Computed values

Task: estimate the MACE-MPA-0 (machine-learned potential) result for BaIr2Cd5 (Immm).
Answer: E_f -0.07 eV/atom

Q: What does HSE06 hybrid DFT give for Mg2HfIn (P4/mmm)?
A: The E_f is -0.12 eV/atom.

Q: What does vdW-DF2 give for Au3NbTe4 (Imm2) (remark: doubtful: it includes the strain energy of another functional's geometry)?
A: The E_f is 0.12 eV/atom.

Q: What does SevenNet-l3i5 (machine-learned potential) give for VZnCd2In3 (C2/m)?
A: The E_f is 0.13 eV/atom.

Task: estimate the rVV10 result for C10H10Br4N2Pt (C2/m).
Answer: E_f -0.24 eV/atom

Q: What does r2SCAN meta-GGA give for Cu2CaGeTe4 (Ama2) (remark: doubtful: it includes the strain energy of another functional's geometry)?
A: The E_f is -0.38 eV/atom.

Task: estimate the vdW-DF-C09 result for ordered YP0.25As0.25Sb0.5 (P2/m) (remark: doubtful: it includes the strain energy of another functional's geometry).
Answer: E_f -1.45 eV/atom

Q: What does PET-OMat-S (machine-learned potential) give for MoPd7Pt (Imm2)?
A: The E_f is -0.14 eV/atom.

Task: estimate the SevenNet-0 (machine-learned potential) result for Ta2AlWN2 (P21/m).
Answer: E_f -0.71 eV/atom

Q: What does PET-OMAD-S (machine-learned potential) give for Ga5AlAs4Sb2 (P3m1)?
A: The E_f is -0.23 eV/atom.

Task: estimate the DFT-LDA result for Si5CSn4 (R3m) (remark: doubtful: it includes the strain energy of another functional's geometry).
Answer: E_f 0.39 eV/atom

Q: What does DFT (PBEsol) give for MgGe2O5 (P-1)?
A: The E_f is -2.05 eV/atom.

Task: estimate the HSE06+D3(BJ) result for BiAs7Se12 (Pm) (remark: doubtful: it includes the strain energy of another functional's geometry).
Answer: E_f -0.11 eV/atom

Q: What does PET-OMAD-S (machine-learned potential) give for ScAuGa (C2/m)?
A: The E_f is -0.76 eV/atom.

Task: estimate the r2SCAN meta-GGA result for Cd2GaBiO6 (R3).
Answer: E_f -1.36 eV/atom

Q: What does GAM give for Ru4Co5 (I4/mmm)?
A: The E_f is 0.20 eV/atom.